Simulation summary

Within ωB97M-V//ωB97X-D3(BJ), gaseous HfCp2(OH)2 (name: bis(cyclopentadienyl)dihydroxohafnium) (remark: not checked against measurements; more diffuse functions might bind the anion more; the ion is at best metastable) is found to have an adiabatic electron affinity (AEA) of -0.52 eV and a vertical detachment energy of the anion of 0.17 eV.
Within ωB97M-V//ωB97X-D3(BJ), gaseous SiEt (name: ethylsilicon) is found to have an adiabatic electron affinity (AEA) of 0.76 eV.